At the DFT-PBEsol level, anatase TiO2 with 3 Ga for Ti and 1 interstitial Ga in 16 formula units (lowest arrangement found, stress-free, space group P1) (remark: not checked against measurements) shows a wavenumber of the lowest-lying optic mode at the Brillouin-zone centre (49-atom cell, no LO–TO splitting) of 67 cm-1 and a maximum optical phonon frequency at Γ (49-atom cell, LO–TO splitting neglected) of 830 cm-1.
According to DFT-r2SCAN, wurtzite AlN with 50% Y on the cation sublattice (fully relaxed, single Al24Y24N48 SQS) has a √(C33^D/ρ) of 7.11 km s⁻¹.
At the DFT-PBEsol level, Al randomly substituted for Cu in monoclinic CuAl (C2/m, No. 12) (6.0 defects per 100 lattice sites, i.e. 12% of the Cu sublattice) shows a typical spacing from one copper atom to the closest other copper atom of 2.57 Å, a typical shortest Cu–Al distance for each Cu atom of 2.45 Å and a typical spacing from one aluminum atom to the closest other aluminum atom of 2.72 Å.
At the PBE0-D3(BJ)/SMD//B3LYP-D4 with no outer waters level, the aqueous conversion of [ZrCl3(OH)2(H2O)]⁻ (octahedral, singlet) to [ZrCl3(OH)2(H2O)2]⁻ (pentagonal bipyramidal, singlet) (water in the balanced reaction taken as liquid) (remark: not checked against measurements) shows a Gibbs energy change under standard-state conditions at 25 °C of 41.7 kJ/mol.